Calculated properties

Calculations on triclinic Pd<sub>2</sub>Pt<sub>2</sub>Al<sub>3</sub>Ge in P1 with DFT (PBE) (remark: doubtful: it includes the strain energy of another functional's geometry) yield an alloy formation enthalpy from the R3 parent compounds Pd<sub>4</sub>Al<sub>3</sub>Ge and Pt<sub>4</sub>Al<sub>3</sub>Ge of -16.00 meV/atom.